r2SCAN+rVV10 gives anatase TiO2 co-doped with 1 In and 1 P on Ti sites per 16 formula units (most stable configuration found, stress-free, Pm symmetry) (remark: not checked against measurements) a shortest lattice parameter of 3.716 angstrom, an intermediate unit-cell dimension of 3.835 angstrom, a longest unit-cell edge of 9.721 angstrom, a unit-cell volume per formula unit (V/Z) of 34.64 Å^3 and a maximum atomic displacement from ideal positions of 0.62 angstrom.
r2SCAN+rVV10 gives wurtzite CaO in which 8 Ca atoms are replaced by Zn, in 16 formula units (SG P1, 1 SQS cell, unstressed) (remark: not checked against measurements; the wurtzite cell's phonons weren't tested) a shortest lattice parameter of 3.524 angstrom, an intermediate unit-cell dimension of 3.549 angstrom, a longest unit-cell edge of 5.183 angstrom, a unit-cell volume per formula unit (V/Z) of 28.04 Å^3 and a maximum atomic displacement from ideal positions of 1.26 angstrom.
r2SCAN+rVV10 predicts that RbNbO3 ilmenite (space group R-3, zero stress) (remark: not checked against measurements; the ilmenite-type cell's phonons weren't tested) has a shortest lattice parameter of 5.485 angstrom, an intermediate unit-cell dimension of 5.485 angstrom, a longest unit-cell edge of 18.462 angstrom, a unit-cell volume per formula unit (V/Z) of 80.17 Å^3 and a maximum atomic displacement from ideal positions of 0.40 angstrom.
r2SCAN+rVV10 gives an α-PbO2-type (TiO2)_16 cell with 1 Ti → Ce (sp. gr. C2, zero external stress) (remark: not checked against measurements; the α-PbO2-type cell's phonons weren't tested) a shortest lattice parameter of 4.600 angstrom, an intermediate unit-cell dimension of 4.924 angstrom, a longest unit-cell edge of 5.518 angstrom, a unit-cell volume per formula unit (V/Z) of 31.24 Å^3 and a maximum atomic displacement from ideal positions of 0.35 angstrom.